- monoclinic Ge3HfSi2N8 in #5: DFT (PBE) (remark: doubtful: it includes the strain energy of another functional's geometry) enthalpy of mixing ΔH_mix from the C2 end members Ge3Si3N8 and Ge3Hf3N8 34.96 meV/atom